Simulation summary

1. ZnSn3Sb4 in R3m: r2SCAN+rVV10 average volume per atom 35.3 Å³ per atom
2. BaAg2S2 in P-3m1, no. 164, vacancy on the Ba sublattice (V(Ba)), in the growth that favours it most: r2SCAN with HSE06 band edges (remark: further charges may be stable) ΔE_f(q = -2) with the Fermi energy at the VBM 2.77 eV
3. Sc3InS6 in R3, no. 146, vacancy on the S sublattice (V(S)), site 9b at 0.0 0.69 0.6: hybrid DFT (HSE06) (remark: further charges may be stable) (2+/0) level relative to the valence band maximum 1.77 eV, (2+/0) level's depth below the conduction band minimum 0.63 eV
4. SrB2S4(120) in P2_1/c, no. 14, outermost layer 2 S, subsurface SrS: DFT (r2SCAN) Δz of surface S (positive away from the slab center) 0.07 Å
5. CH5B9Br5Cs(001) in P4/nmm, no. 129, outermost layer H, subsurface C, 4 H, 4 B and 4 B, from the bulk band edges: r2SCAN+rVV10 E_vac − E_VBM 6.18 eV
6. Cd2Ge2As3P in C2, Ge on Cd's site: r2SCAN+rVV10 with HSE06 band edges (remark: further charges may be stable) (2+/+) level relative to the valence band maximum 0.54 eV, (2+/+) level's depth below the conduction band minimum 0.28 eV, (+/0) level relative to the valence band maximum 0.68 eV, (+/0) level's depth below the conduction band minimum 0.13 eV
7. BiGa2S4 in P4/nnc, no. 126, Br incorporated on the S sublattice (Br(S)), in the growth that favours it most: r2SCAN with HSE06 band edges (remark: further charges may be stable) ΔE_f(q = +1) with the Fermi energy at the VBM -1.05 eV, ΔE_f(q = -1) with the Fermi energy at the VBM 3.50 eV
8. KBi2CuS4 in Cmc2_1, no. 36, N incorporated on the S sublattice (N(S)), site 4a at 0 0.27 0.64: r2SCAN with HSE06 band edges (remark: further charges may be stable) E_ZPL (electron capture, initial charge 0) 1.29 eV, E_rel (e⁻ capture at q = 0) 0.44 eV, mean phonon energy E_ph for capture of an electron by the 0 charge state 22 meV, lower bound on the HR factor for electron capture at charge 0 19.8, classical barrier for electron capture by multiphonon emission at a center of charge 0 0.40 eV, PL band maximum ħω_max for radiative capture of a CBM electron in charge state 0 0.85 eV